First-principles data

Q: What does PBEsol ΔSCF on r2SCAN+rVV10 geometries give for a C atom (in C8H12Pt; bonded to 3 C) of reacted Pt(MeCp)Me3 (split into C9H15Pt (on N and Si) and H (on N)) on beta-Si₃N₄ (0001) (clean surface) (coverage 0.67 per nm²) (remark: not checked against measurements; the surface is metastable, as it has a lower form; other products may be lower; less sure, as electrons probably drifted into a level that the hole pulls down)?
A: The core-level C 1s binding-energy shift (relative to C bonded to 3 C and Pt in gaseous Pt(MeCp)Me3) is 0.05 eV.

Task: estimate the r²SCAN result for an O atom (neighbours Zn at 1.95 Å (which has 4 O), In at 2.08 Å (4 O), In at 2.19 Å (5 O), Zn at 2.29 Å (5 O); 2.65 Å from the defect) at an O vacancy holding one H (charge -1; as H on metal; the missing O was bonded to 3 In and 2 Zn; nearest metals In at 1.8 Å, Zn at 2.1 Å, In at 2.3 Å, In at 2.8 Å and Zn at 2.9 Å) in amorphous indium zinc oxide with an atomic In:Zn ratio of 1:2 (remark: such values missed their lab check; a learned potential made the glass; it may ionize in a larger cell; metals trap two of the electrons, and in HSE06 such forms are almost never as stable as charge +1).
Answer: quadrupole coupling C_Q of ¹⁷O 4.58 MHz and field-gradient asymmetry η 0.14